Calculated properties

| formula | space group | case | theory | remark | formation enthalpy [eV] |
|---|---|---|---|---|---|
| BaYAgS2Se | Cmcm | neutral Ba vacancy, 36-atom cell, from the pure elements | r2SCAN | - | 6.61 |
| rhombohedral scandium cobalt chloride Sc$_{7}$CoCl$_{12}$ | R-3 | neutral interstitial Cl, 40-atom host supercell, chemical potentials taken from the elemental phases | HSE06 | doubtful: it includes the strain energy of another functional's geometry | -1.04 |